Computed values

Ca3WN3 (P63/m) by HSE06 hybrid DFT => theoretical band gap 0.00 eV
Ge₄SSeTe₂ (R3m) by DFT (PBEsol) => lattice parameter along the a axis 4.010 Å, length of lattice vector c 40.13 Å
ordered Hf₀.₅Zr₀.₅O₂ (I4₁/amd), (110) surface plane, 7.1 Å film by r2SCAN meta-GGA => electron affinity 1.83 eV
EuRu₂As₂, film with its surfaces parallel to the (101) planes, about 8 Å thick, with Sb for the outermost As by r2SCAN meta-GGA => density of states N(E) averaged over approximately E_F ± 0.2 eV 1.091 states/eV per atom, spin polarization near the Fermi level 34.40 %, largest on-site spin moment 6.470 Bohr magnetons
VPd2Cu (P4/mmm) by DFT (PBEsol) => V/N 13.3 Å^3/atom
Cd2SnO4 (Pbam), Re substituting for Sn, 1 in 4 by r2SCAN meta-GGA => net spin magnetization integrated over the cell 2.938 Bohr magnetons
Cu₄In₄SeS₇ (Imm2) by HSE06 hybrid DFT => theoretical band gap 1.12 eV
Ag₇Cu₂ (C2/m), (100) surface plane, 13.0 Å film by r2SCAN meta-GGA (remark: doubtful) => electron work function 4.08 eV
In₅Ga₃Te₃Se₅ (P1), neutral Vac_Se (site 2 of 5), 32-atom cell by HSE06+D3(BJ) => theoretical widest band gap in the vicinity of the Fermi level 0.656 eV, theoretical occupied-unoccupied gap 0.656 eV
dicalcium manganate (Ca₂MnO₄) (Pbam), (010) surface plane, 9.2 Å film by r2SCAN meta-GGA => electron affinity 2.89 eV
2H-niobium disulphide, Ga_Nb, 1 in 8 by DFT-LDA (remark: doubtful: it includes the strain energy of another functional's geometry) => ΔE_sub 4.18 eV
PdNi₅ (P6̄2m), (101̄0) surface plane, 7.5 Å film by DFT-LDA => density of states N(E) averaged over approximately E_F ± 0.2 eV 1.787 states/eV per atom, spin polarization near the Fermi level -82.64 %, largest on-site spin moment 0.828 Bohr magnetons
In₂Ga₅Sb₇ (P1), neutral Liᵢ, 28-atom cell, from the pure elements by PET-MAD-S 1.6 (machine-learned potential) => formation enthalpy -0.54 eV
Ru3Ga2Al (Cmmm), (010) surface, 19.0 Å film by DFT-LDA (remark: doubtful: it includes the strain energy of another functional's geometry) => surface energy 2.20 J/m2
IrSn2 (Fm-3m), Co substituting for Ir, 1 in 8 by r2SCAN meta-GGA => ΔE_sub 1.11 eV
Lu₆Zn₅Si (Cmmm) by r2SCAN meta-GGA => V/N 20.6 Å^3/atom